Calculated properties

Q: What does LDA give for CuFeSb (space group P4/nmm, no. 129) (remark: doubtful: it includes the strain energy of another functional's geometry)?
A: The formation energy is 0.10 eV/atom.

Q: What does MN12-L give for Pt2Ag (space group Cmcm)?
A: The theoretical E_gap is 0.00 eV.

Task: estimate the SCAN+rVV10 result for VMo2C2 (space group R-3m, no. 166).
Answer: DOS within ~0.2 eV of EF 0.518 states/eV per atom

Task: estimate the GGA-PBEsol result for YLuCu2In4 (space group Amm2, no. 38).
Answer: formation energy -0.36 eV/atom